Task: estimate the r2SCAN on HSE06 geometries result for Zn on Al's site next to Zn on Al's site in wurtzite AlN (space group P63mc) (charge -1, spin 1/2, about Cs symmetry, nucleus: N with 4 Al at 1.88 to 1.90 Å, 2.95 Å from the atom with the most spin, mean of 2 alike) (remark: in a test radical the isotropic part was over 25% off the all-electron value).
Answer: isotropic ¹⁴N hyperfine coupling a 1.19 MHz and axial ¹⁴N hyperfine coupling b (A∥ = a + 2b) 1.10 MHz